First-principles data

Formula & Case & Theory & Remark & Result \\
\hline
(CH3)2NNH2* → N(CH3)2* + NH2* on Rh(111) & - & rev-vdW-DF2 & this method missed its lab check & activation barrier from the adsorbed reactant 0.38 eV; energy of the transition state relative to the gas-phase reactant -1.32 eV \\
IrF* → Ir* + F* on O-precovered Ir(211) (11.0 O/nm²) & in-plane cell area 1.09 nm² & RPBE//rev-vdW-DF2 & the layer rearranges into a higher form than its reference, and a lower one may exist; the barrier may be too high, as the path starts above the reactants' lowest state; the search may have missed a lower arrangement of the layer & activation barrier from the adsorbed reactant 0.62 eV \\
CH3OH* dissociation to CH3O* and H* on the PhEt-covered Ru(0001) surface (1.3 PhEt/nm²) & 1.59 nm² cell, PhEt: ethylbenzene & r²SCAN+rVV10//rev-vdW-DF2 & the same calculation in rev-vdW-DF2 missed its lab check on clean surfaces' barriers & activation barrier from the adsorbed reactant 0.60 eV; reverse activation barrier from the separately adsorbed products 1.29 eV \\
SiN_ads → N_ads + Si_ads on RuAl(100), Al-terminated & - & optB88-vdW//rev-vdW-DF2 & the same calculation in rev-vdW-DF2 missed its lab check & activation barrier from the adsorbed reactant 1.31 eV \\
reaction C2H4* → 2 CH2* on Mo/Si-terminated tetragonal MoSi2(110) & - & r²SCAN+rVV10//rev-vdW-DF2 & the same calculation in rev-vdW-DF2 missed its lab check & activation barrier from the adsorbed reactant 1.69 eV; energy of the transition state relative to the gas-phase reactant 0.25 eV \\
loss of one H atom from adsorbed CH3CH2CH3 to the Mo(321) surface, leaving CH3CH2CH2* and H* & - & r²SCAN+rVV10//rev-vdW-DF2 & the same calculation in rev-vdW-DF2 missed its lab check & activation barrier from the adsorbed reactant 0.52 eV; energy of the transition state relative to the gas-phase reactant -0.21 eV \\
reaction Mo(NH2)Cp2* → MoCp2* + NH2* on Mo/N-terminated β-Mo2N(001) & - & r²SCAN+rVV10//rev-vdW-DF2 & the same calculation in rev-vdW-DF2 missed its lab check & activation barrier from the adsorbed reactant 0.49 eV \\
*SiClF → *SiF + *Cl on C54-TiSi2(111) (Si-terminated) & - & rev-vdW-DF2 & this method missed its lab check; the saddle has no imaginary mode on a rigid slab; the surface itself rearranges & activation barrier from the adsorbed reactant 0.50 eV \\
the reaction CH3N(C)CH2CN(CH2)CH3* → CH3N(C)CH2CN(CH)CH3* + H* on Ni(111) & - & RPBE//rev-vdW-DF2 & - & activation barrier from the adsorbed reactant 0.64 eV \\
CH3CHC* → CH2CHC* + H* step on the Ni-terminated δ-Ni2Si(100) slab (axes b < a < c) & - & RPBE//rev-vdW-DF2 & - & activation barrier from the adsorbed reactant 1.14 eV \\
the reaction acac* → CH3C(CH)O* + CH3CO* on Ni/Si-terminated NiSi(111) & acac: acetylacetonate & optB88-vdW//rev-vdW-DF2 & the same calculation in rev-vdW-DF2 missed its lab check; the barrier may be too low, as DFT didn't follow the whole path & activation barrier from the adsorbed reactant 0.69 eV \\